DFT results

crystal, symmetry, system, functional, calculated band gap [eV], measured
CoAgTe4, P2/m, -, BEEF-vdW, 0.00, -
Rb2ZrClI3Br2, Cm, -, mBEEF, 2.46, -
Sc2O3, P63/mmc, -, LDA, 2.99, "Sc2O3 (bixbyite, Ia-3): band gap = 6.3 eV"
Rb2BiSbO4, C2, uniaxially strained by -3% along [100], PBEsol+D3(BJ), 2.03, -
MnSnAl, P42/mmc, same cell size and shape as MnGaAl, HSE, 0.00, -
Pb4SeTe3, Cmmm, -, HSE, 0.86, -
TaZn3, P-6m2, -, rMS-RPBEl, 0.00, -
Cs4Sn3PbSb4, P3m1, "-2.4% biaxial strain in the (10-10) plane, other dimensions held", HSE, 0.49, -
Sc4Ti2MgZnN2, I4/mmm, -, HSE, 0.00, -
SrZn2GaSi, I4mm, uniaxially strained by +2.4% along [100], HSE12s, 0.00, -
YScO3 (yttrium orthoscandate), R3c, -, r²SCAN, 5.14, "YScO3 (phase not stated): band gap = 5.8 eV (film, co-sputtered on Ge)"
alpha-cristobalite silicon dioxide, -, -0.5% isotropic strain within the (001) plane, mTASK, 9.39, "unstrained SiO2 (quartz, P3121): band gap = 9.0 eV (approximate)"
TiVGe, Pmm2, -, HSE, 0.00, -
CdPb2I6, C2/m, on the lattice of MgPb2I6, MS0, 2.30, -
MgCdZn2S4, I-42m, uniaxially strained by +1.5% along [110], DD-PBE0, 3.48, -
InAl3As2Sb2, R3m, +1.5% isotropic strain within the (0001) plane, DD-r²SCANH, 1.19, -
Ca2AuN, R3m, -, GGA-PBEsol, 0.62, -
MgSc2Au, P4/mmm, -, SCAN+rVV10, 0.00, -
Zr2Zn2GaAl, P-6m2, -, HSE, 0.00, -
VNb2Pt, P42/mmc, -, HSE, 0.00, -
Li2Se (dilithium selenide), Fdd2, -, HSE, 3.66, -
P (elemental phosphorus), Amm2, +2% isotropic strain within the (001) plane, revPBE0, 2.35, "unstrained P (black, Cmce): band gap = 0.31 eV (electrical and photoconductivity measurements)"
zinc-blende SiGe, F-43m, +3.6% biaxial strain in the (111) plane, HSE, 0.68, "Si0.5Ge0.5 (alloy, amorphous): optical gap = 1.45 eV (film, hydrogenated a-Si,Ge:H, about 50 at.% Ge, glow discharge, Tauc plot)"
GaAlWO6, P-31c, -, HSE, 3.74, -
MgZnI2, P63/mmc, same cell size and shape as MgHgI2, r²SCAN, 2.39, -
Nb2S5, C2/c, -, PBE0, 1.59, -
WMo4, C2/m, -, r²SCAN, 0.00, -
cubic inverse perovskite Sr3GeO, -, -, LDA, 0.00, -
CaAgSCl, R-3m, same cell size and shape as CaAgSeCl, HSEsol, 2.75, -
NaHF2 (sodium hydrogen fluoride), Pnnm, -, GW (G0W0@r²SCAN), 12.19, -
Ca3SnSe4, Cmmm, -, HSE, 2.45, -
La5Te, P4/mmm, same cell size and shape as Y5Te, HSE, 0.00, -